[Boltzmann equation in r2SCAN+U] copper oxide Cu2O3 (R-3c) (remark: without scattering by spins): r2SCAN+U anisotropy ratio (max/min) of the lattice thermal conductivity at 300 K = 1.2, lowest directional κL at 300 K (r²SCAN+U) = 30.66 W/(m K), orientation-averaged phonon thermal conductivity at T = 300 K from r²SCAN+U Boltzmann transport calculations = 32.20 W/(m K)
[Boltzmann equation in r2SCAN+U] Ca2Fe3Sb(PO4)6 (R3) (remark: without scattering by spins): r2SCAN+U anisotropy ratio (max/min) of the lattice thermal conductivity at 300 K = 1.3, lowest directional κL at 300 K (r²SCAN+U) = 1.17 W/(m K), orientation-averaged phonon thermal conductivity at T = 300 K from r²SCAN+U Boltzmann transport calculations = 1.37 W/(m K)
[Boltzmann equation in r2SCAN+U] chromium tantalum oxide CrTaO4 (P2/c) (remark: without scattering by spins): r2SCAN+U anisotropy ratio (max/min) of the lattice thermal conductivity at 300 K = 1.6, lowest directional κL at 300 K (r²SCAN+U) = 11.82 W/(m K), orientation-averaged phonon thermal conductivity at T = 300 K from r²SCAN+U Boltzmann transport calculations = 15.54 W/(m K)
[Boltzmann equation in r2SCAN+U] sodium nickel oxide NaNi2O4 (Pmmn) (remark: without scattering by spins): r2SCAN+U anisotropy ratio (max/min) of the lattice thermal conductivity at 300 K = 7.3, lowest directional κL at 300 K (r²SCAN+U) = 2.62 W/(m K), orientation-averaged phonon thermal conductivity at T = 300 K from r²SCAN+U Boltzmann transport calculations = 11.49 W/(m K)
[Boltzmann equation in r2SCAN+U] copper titanium oxide Cu2Ti3O8 (C2/m) (remark: without scattering by spins): r2SCAN+U anisotropy ratio (max/min) of the lattice thermal conductivity at 300 K = 1.5, lowest directional κL at 300 K (r²SCAN+U) = 2.98 W/(m K), orientation-averaged phonon thermal conductivity at T = 300 K from r²SCAN+U Boltzmann transport calculations = 3.77 W/(m K)
[Boltzmann equation in r2SCAN+U] FeS2O6 (P-1) (remark: without scattering by spins): r2SCAN+U anisotropy ratio (max/min) of the lattice thermal conductivity at 300 K = 1.6, lowest directional κL at 300 K (r²SCAN+U) = 1.67 W/(m K), orientation-averaged phonon thermal conductivity at T = 300 K from r²SCAN+U Boltzmann transport calculations = 2.08 W/(m K)
[Boltzmann equation in r2SCAN+U] low-temperature tetragonal La2NiO4 (remark: without scattering by spins): r2SCAN+U anisotropy ratio (max/min) of the lattice thermal conductivity at 300 K = 1, lowest directional κL at 300 K (r²SCAN+U) = 2.76 W/(m K), orientation-averaged phonon thermal conductivity at T = 300 K from r²SCAN+U Boltzmann transport calculations = 2.81 W/(m K)
[Boltzmann equation in r2SCAN+U] CaVP4O12 (C2/c) (remark: without scattering by spins): r2SCAN+U anisotropy ratio (max/min) of the lattice thermal conductivity at 300 K = 1.3, lowest directional κL at 300 K (r²SCAN+U) = 1.04 W/(m K), orientation-averaged phonon thermal conductivity at T = 300 K from r²SCAN+U Boltzmann transport calculations = 1.24 W/(m K)